DFT results

Pca2_1 HfO2 (101) slab in vacuum (8 cation layers), polar c axis, 3 O adsorbed as peroxide per 36 Å² cell on each surface by one-shot HSE06 on r²SCAN+rVV10 orbitals and geometries (remark: not checked against measurements; the k-mesh can miss a band edge) -> electron affinity (from the bulk band edge, polarization's positive face) 1.79 eV